Simulation summary

At the PBEsol level, BaC2N2Se2 (C2/c, #15) (remark: doubtful) shows an orientationally averaged effective hole mass (harmonic average) of 2.347 m_e.
According to r2SCAN, GaAl3Ca4As4O4 (P1, #1) has an orientationally averaged effective hole mass (harmonic average) of 0.765 m_e.
According to r2SCAN, CsSr2O6I (R-3) (remark: doubtful) has an orientationally averaged effective hole mass (harmonic average) of 3.532 m_e.
According to r2SCAN+D3(BJ)-ATM, Cs2HOCl (P21/m, #11) (remark: doubtful) has an orientationally averaged effective hole mass (harmonic average) of 4.040 m_e.
At the mBJ level, KAg2PSe4 (I-42m) shows an orientationally averaged effective hole mass (harmonic average) of 0.575 m_e.
According to PBEsol, Mg5SSe4 (Immm, #71) has an orientationally averaged effective hole mass (harmonic average) of 0.568 m_e, a G_VRH of 45.99 GPa, an isotropic Young's modulus in the Voigt–Reuss–Hill (VRH) scheme of 112.3 GPa, a polycrystalline Poisson's ratio ν (Hill average) of 0.221 and a longitudinal sound speed in the polycrystalline material of 5.688 km s⁻¹.
At the r2SCAN+D3(BJ)-ATM level, InSrO6I (P312, #149) shows an orientationally averaged effective hole mass (harmonic average) of 4.682 m_e.
At the WC level, LiNa3Rb2H6 (C2, #5) shows an orientationally averaged effective hole mass (harmonic average) of 1.232 m_e.